First-principles data

Ni$_9$ZnSb$_2$ (space group I4/mmm) (I4/mmm chemical order, 67% hetero-pairs) was studied in PET-OMat-S (machine-learned potential), where its formation energy equals -0.14 eV per atom.